Calculated properties

- rhombohedral TiLiNaTeO6 in R3: AM05+U (remark: doubtful: it includes the strain energy of another functional's geometry) energy of mixing from Na2TiTeO6 and Li2TiTeO6 in the R3 structure 5.160 meV/atom